1. Sr2Pt2Si3Ge3 (C2): r2SCAN crystallographic density Dx 7.352 g/cc, average distance from each atom to its closest neighbor 2.613 Å, cell length a 6.233 Å, b 10.09 Å, lattice constant c 6.233 Å, angle β between the conventional lattice vectors a and c 90.87 deg
2. YZr3 (Pmm2): MACE-MPA-0 (machine-learned potential) E_f 0.06 eV per atom
3. Rb3AsO4 (P6_3): PBEsol C33 16.54 GPa, C44 7.22 GPa, νH 0.334, vL (polycrystal) 2.128 km/s, vt (polycrystal) 1.063 km/s, elastic-constant Debye temperature TD 119.8 K
4. β-NaFeO2-type MgSiN2, uniaxial strain ε = +1.2% along [100]: r²SCAN+D3(BJ) relative permittivity εr (electronic contribution, averaged over directions) 4.078, orientationally averaged refractive index in the long-wavelength limit 2.019
5. CdCoNiPb (F-43m): r²SCAN-L magnetic moment 0.38 μB per atom
6. InGa3Te10 (Cm): rVV10 (remark: doubtful) hole eff. mass (directional harmonic avg.) 0.430 m₀
7. MgTi2O5 (Cmcm): r2SCAN calculated band gap 3.20 eV [measured: band gap 3.4 eV (pseudobrookite)]
8. Na2TlBiI4Br2 (P1): r²SCAN+D4 relative permittivity εr (electronic contribution, averaged over directions) 4.322, orientationally averaged refractive index in the long-wavelength limit 2.079